1. ordered As2Se0.5S0.5 (space group Pc): MACE-MPA-0 (machine-learned potential) (remark: doubtful: it includes the strain energy of another functional's geometry) formation energy 0.05 eV atom⁻¹
2. HgCd5Se5Te (space group Cm): HSE06@PBE computed band gap 0.94 eV